Y₃AuO (No. 62), (210) surface / r²SCAN+rVV10 / surface formation energy: 1.49 J/m²
Ni₂IO₆ (No. 58) / r²SCAN+U / net magnetic moment μ: 0.33 Bohr magnetons per atom
tetragonal spinel CuCr₂O₄ / Boltzmann equation in r²SCAN+U (remark: without scattering by spins) / ratio of κph along the most conductive direction to that along the least conductive (300 K, Boltzmann equation, r²SCAN+U): 1.09 / smallest principal value of the lattice thermal conductivity tensor at 300 K from the Boltzmann transport equation with r²SCAN+U: 6.14 W m⁻¹ K⁻¹ / average lattice thermal conductivity at 300 K from the Boltzmann transport equation with r2SCAN+U: 6.49 W m⁻¹ K⁻¹ / average κ_lat (r2SCAN+U, 300 K, grain size 20 nm): 3.26 W m⁻¹ K⁻¹
CdIrF₆ (No. 148) / DFT-r2SCAN / elastic shear modulus: 13 GPa / tensile modulus: 35 GPa